Calculated properties

Formula, Symmetry, Case, Method, Smallest-magnitude principal value of the ¹⁴N hyperfine tensor [MHz], Intermediate-magnitude principal value of the ¹⁴N hyperfine tensor [MHz], Largest-magnitude principal component of the nitrogen-14 hyperfine interaction [MHz], Core spin-polarisation contribution to the ¹⁴N Fermi contact term [MHz]
wurtzite gallium mononitride, "P6_3mc, #186", "substitutional iron on the gallium site adjacent to substitutional phosphorus on the nitrogen site, charge 0, spin 5/2, about C3v symmetry, nucleus: N with 3 Ga at 1.94 Å and 1 Fe at 1.95 Å, 1.95 Å from the atom with the most spin, mean of 3 alike", hybrid DFT (HSE06), 3.39, 3.51, 6.10, -1.54